Calculated properties

crystal	symmetry	system	method	result
NiNb$_2$O$_6$	P4$_2$/mnm	-	r²SCAN+U+rVV10	largest local moment 1.70 μ_B; spontaneous magnetization 0.00 T; energy of the lowest non-ferromagnetic order relative to the ferromagnetic state -5 meV per magnetic atom
(C$_{16}$H$_{17}$ONSe)(C$_{16}$H$_{17}$O$_2$N)	P1	-	r²SCAN+D4	density 1.48 g/cm^3; E$_{hull}$ (compound itself excluded from the hull) 187 meV/atom
thortveitite-type Zn$_2$V$_2$O$_7$	-	-	r²SCANh	magnetic moment 0.00 μB/atom
Ca3N2	C2/m	-	r²SCAN	bulk modulus B$_0$ 70 GPa
MgCu$_2$SiTe$_4$	I$\bar{4}$2m, #121	interstitial hydrogen (H$_\text{i}$)	r²SCAN+rVV10, against HSE06's band edges	E$_C$ − E$_D$ 1.09 eV; acceptor ionization energy 0.47 eV; energy separation between the deepest defect level and the nearest band edge 0.47 eV; formation energy of H_i⁺ at the VBM 1.36 eV
HfPd$_2$Hg	P4/nmm	(001) slab	r²SCAN+rVV10	surface formation energy 0.89 J m-2
K$_8$Sc$_9$Zr$_{18}$O$_{18}$N$_{18}$	P3m1	-	r²SCAN	bulk modulus B$_0$ 149 GPa
FeRuIrGe	P4/nmm	(001) slab	r²SCAN	adsorption energy E$_{ads}$ of F at the r2SCAN level -0.27 eV